First-principles data

TiAlN<sub>2</sub> in I4<sub>1</sub>/amd, Br bound to the Ti vacancy; RPBE on rescaled r²SCAN geometries (remark: not checked against measurements; the small cell strains the interstitial, raising its energy; the lone vacancy reconstructs, with one Al atom moved from its own site to a site of Ti); log₁₀ c<sub>v</sub> for 50% Br trapping at 100 °C (c<sub>v</sub> in vacancies per host atom) -26.2; log₁₀ c<sub>v</sub> for 50% Br trapping at 400 °C (c<sub>v</sub> in vacancies per host atom) -14.4; log₁₀ c<sub>v</sub> for 50% Br trapping at 800 °C (c<sub>v</sub> in vacancies per host atom) -9.0